[HSE06] rhombohedral NaScTiPbO6 (space group R3, #146) (remark: doubtful: it includes the strain energy of another functional's geometry): mixing enthalpy with respect to R3 NaScPb2O6 and R3 NaScTi2O6 = 3.499 meV atom⁻¹